Calculated properties

monoclinic ZnTlRbBr₄ (space group P2₁/m, #11) was studied in r2SCAN+rVV10, where its formation enthalpy equals -1.31 eV per atom.
Within r2SCAN+rVV10, monoclinic UCdBa₂S₆ (space group C2/m, #12) is found to have a calculated band gap of 1.05 eV.
Within r2SCAN+rVV10, monoclinic BiSnLa₄Te₂ (space group P2/m, #10) is found to have a second-order elastic constant C11 of 90.7 GPa, a second-order elastic constant C12 of 28.0 GPa, a second-order elastic constant C13 of 41.6 GPa, a second-order elastic constant C22 of 94.8 GPa, a second-order elastic constant C23 of 43.1 GPa and a second-order elastic constant C33 of 80.0 GPa.
Within DFT-r2SCAN, MgNb3Co8 (space group P3m1) is found to have an average QTAIM atomic volume of Mg of 5.2 Å3, an average QTAIM atomic volume of Nb of 14.8 Å3 and an average QTAIM atomic volume of Co of 13.3 Å3.
Within DFT-r2SCAN, tetragonal ZnMgCaSr (space group P4mm, #99) is found to have an average QTAIM atomic volume of Sr of 23.6 Å3, an average QTAIM atomic volume of Ca of 17.1 Å3, an average QTAIM atomic volume of Mg of 41.7 Å3 and an average QTAIM atomic volume of Zn of 38.4 Å3.
Within DFT-r2SCAN, YPaV2O8 (space group I-4m2) is found to have a saturation magnetization of 0.14 T.
Within DFT-r2SCAN, orthorhombic Sn₂AgPd₈ (space group Immm, #71) is found to have a bare conduction-electron plasma energy E_p of 4.68 eV, a lowest bare plasma energy over all polarisations of 4.40 eV, a localized surface plasmon resonance quality factor −ε_1/ε_2 at 633 nm of 0.48, an α_s (opaque sample) of 35 %, a daylight transmission at 10 nm thickness of 27 % and a hyperbolic spectral bandwidth Δ(ħω) of 0.00 eV.
As measured, GaAgSe2 (chalcopyrite, I-42d) has a band gap of 1.8 eV (298 K, direct). Within DFT-r2SCAN, tetragonal GaAgSe₂ (space group P4̄m2, #115) is found to have a r2SCAN band gap without spin-orbit coupling of 0.40 eV.
Within DFT-r2SCAN, orthorhombic AlCuRuSc (space group Pmmm, #47) is found to have an interband contribution to ε_2 at 3 eV of 13 and an interband contribution to ε_2 at 5 eV of 9.4.
rhombohedral AlCr₃Hf₂ (space group R3̄m, #166) was studied in DFT-r2SCAN, where its hafnium electric field gradient (V_zz) equals -5.53 ×10²¹ V/m², its quadrupole asymmetry parameter for hafnium equals 0.70, its abs(C_Q) for Hf equals 450 MHz, its highest zero-field quadrupole resonance frequency of the Hf nuclei equals 91.5 MHz, its chromium electric field gradient (V_zz) equals -1.91 ×10²¹ V/m² and its quadrupole asymmetry parameter for chromium equals 0.59.
Within r2SCAN+U+rVV10, triclinic C₁₂H₁₈Dy₂N₂NiO₂₀ (space group P1̄, #2) is found to have a shear modulus G of 8.9 GPa, a Young's modulus of elasticity of 23.8 GPa, a negative ratio of transverse to axial strain of 0.34, a density of 2.59 g/cm^3, a bulk modulus of elasticity of 19.8 GPa and a universal elastic anisotropy (A_U) of 4.5.
SrCaLaBiO6 (space group Pc) was studied in DFT-r2SCAN, where its lanthanum 5d occupation number per atom equals 1.2, its normalized first moment of the occupied La 5d projected density of states about the VBM equals -1.78 eV, its lanthanum 4f occupation number per atom equals 0.2, its normalized first moment of the occupied La 4f projected density of states about the VBM equals -1.03 eV, its bismuth 6s occupation number per atom equals 1.0 and its normalized first moment of the occupied Bi 6s projected density of states about the VBM equals -7.98 eV.